Simulation summary

We ran HSE03 on Y<sub>4</sub>Co<sub>4</sub>Ga (space group No. 12) (remark: doubtful: it relaxed to a cell whose proportions differ from the given one's by over 8%) and found that its density of states within about 0.2 eV of the Fermi energy is 0.460 states/eV per atom.
We ran r²SCAN on CaCoNiGe<sub>2</sub> (space group No. 119) (-1% (001) biaxial strain) and found that its density of states within about 0.2 eV of the Fermi energy is 0.438 states/eV per atom, its DOS spin polarization near E<sub>F</sub> is 19.25 %, its largest atomic spin magnetic moment is 1.026 μB, its atomic orbital magnetic moment (most magnetic element) is 0.044 μB, its strain energy E<sub>s</sub> is 1.644 meV per atom and its average in-plane stress (tensile positive) is -1.673 GPa.
When Lu<sub>4</sub>ScIn<sub>5</sub> (space group No. 123) is calculated with GGA-PBEsol, the density of states within about 0.2 eV of the Fermi energy is 0.800 states/eV per atom.
We ran r²SCAN on Pd2CoSn (space group F-43m) and found that its density of states within about 0.2 eV of the Fermi energy is 0.458 states/eV per atom, its Fermi velocity averaged over the Fermi surface is 7.965 10⁵ m/s, its DOS spin polarization near E<sub>F</sub> is -23.15 % and its largest atomic spin magnetic moment is 1.931 μB.